First-principles data

Calculations on a (100)-oriented MgSc2Au2 surface in No. 127 (t_film = 11.5 Å) with BLYP yield a workfunction of 2.61 eV.
Calculations on the (100) surface of V7Co in I4/mmm (10.3 Å film) with DFT (r2SCAN) yield a mean nearest-neighbour distance of 2.463 Å, a vertical distance between the film's topmost and bottommost nuclei of 8.308 Å and a separation of the closest pair of atoms of 2.350 Å.
Calculations on a (100)-oriented Ta4MoC4 surface in No. 87 (t_film = 3.5 Å) with hybrid DFT (HSE06) yield a calculated VBM–CBM gap of 0.00 eV.
Calculations on Pb(Sn) in LaAg4Sn in No. 216 (12.5% Pb substitution) with DFT (r2SCAN) yield a cell parameter a of 8.033 Å, an average distance from the impurity site to the 16 nearest atoms of 3.379 Å and a lattice volume change on a per-atom basis of 0.282 %.
Calculations on Zr(Sc) (8-fold site) in Sc3Zn2Ga in No. 164 (on 1 of 18 sublattice sites) with PET-MAD-S 1.6 (machine-learned potential) yield a substitution energy of 0.39 eV.
With r²SCAN+rVV10, we obtain for S(O) (site 1 of 3) in SiO2 (silicon(IV) oxide) in No. 40 (on 1 of 32 sublattice sites) a substitution energy of 3.68 eV.
Calculations on neutral Hf(Ta) in Hf5Ta2C7 in No. 2 (28-atom cell, μi = μi(pure element)) with DFT (PBEsol) (remark: doubtful: it relaxed to a cell whose proportions differ from the given one's by over 8%) yield an energy of formation of -0.53 eV.
With DFT (r2SCAN), we obtain for Na2Li2ZrS2O2 in C2/m a harmonic mean of the directional hole effective masses of 0.670 m_0.
With MACE-MPA-0 (machine-learned potential), we obtain for a (110)-oriented LaSc2Al3 surface in No. 123 (t_film = 4.9 Å) a surface formation energy of 0.98 J m⁻².
Calculations on ZrSnGeSiO8 in No. 6 with DFT (PBEsol) yield an electron effective mass of 0.39 m_0.
Calculations on a neutral Ti vacancy (8-fold site) in Ti3Co5B2 in P4/mbm (40-atom cell, from the pure elements) with optPBE-vdW (remark: doubtful: it includes the strain energy of another functional's geometry) yield an energy of formation of 2.57 eV.
Calculations on Co2PtAl4 in No. 12 with SevenNet-l3i5 (machine-learned potential) yield a volume of 13.7 Å³ per atom.
With r²SCAN+SOC, we obtain for Ti3Ge in Cmcm a density of states within about 0.2 eV of the Fermi energy of 0.747 states/eV per atom.
With PET-OMat-S (machine-learned potential), we obtain for Mn10FeCoNi8 in No. 87 a ΔHf of -0.04 eV atom⁻¹.
Calculations on SnPt2Se6 in No. 162 with DFT (r2SCAN) yield an electron effective mass of 0.60 m_0.
Calculations on a (11-20)-oriented Rb2MgFeH6 surface in No. 164 (t_film = 11.9 Å) with hybrid DFT (HSE06) yield a calculated VBM–CBM gap of 2.23 eV.